NiHI → NiH + I (gas phase) | ωB97M-V//ωB97X-D3(BJ) (remark: not checked against measurements) | bond dissociation energy at 0 K 2.11 eV
MoH2Cp2 adsorbed on Mo(110) precovered with 1.1 (Cp) per nm², slab area 1.75 × 10⁻¹⁴ cm² per cell | r²SCAN+rVV10//rev-vdW-DF2 (remark: the same calculation in rev-vdW-DF2 missed its lab check on clean surfaces; it may split as it lands) | adsorption energy (negative if bound) -4.71 eV